chlorinated monoclinic HfO2(-111), with 2.3 terminal Cl and 6.9 bridging Cl per nm², one impact of a neutral 25 eV Ar atom, incident along the normal, aimed at a point 0.1 Å from the highest Hf atom, on a line that passes 0.10 Å from Hf at the top and 1.27 Å from O 1.5 Å below the top, slab at 0 K, depths below the host's highest atom, negative above it by r2SCAN molecular dynamics (remark: one trajectory, not a mean) => instantaneous penetration depth of the projectile at 1.2 fs -4.77 Å, instantaneous penetration depth of the projectile at 7.1 fs -4.12 Å, instantaneous penetration depth of the projectile at 13 fs -3.47 Å, instantaneous penetration depth of the projectile at 19.1 fs -2.82 Å, instantaneous penetration depth of the projectile at 25.6 fs -2.18 Å, instantaneous penetration depth of the projectile at 35.2 fs -1.55 Å
bare Si(100), with buckled dimers (p(2×2)), one impact of a neutral 50 eV Ar atom, incident at 30° from the normal, on a line that passes 0.40 Å from Si 0.7 Å below the top and 1.33 Å from Si 1.4 Å below the top, slab at 0 K, depths below the host's highest atom, negative above it by r2SCAN molecular dynamics (remark: the slab is thin for this impact; one trajectory, not a mean) => instantaneous penetration depth of the projectile at 0.8 fs -3.29 Å, instantaneous penetration depth of the projectile at 5 fs -2.73 Å, instantaneous penetration depth of the projectile at 9.2 fs -2.16 Å, instantaneous penetration depth of the projectile at 13.4 fs -1.60 Å, instantaneous penetration depth of the projectile at 17.6 fs -1.04 Å, instantaneous penetration depth of the projectile at 22.2 fs -0.50 Å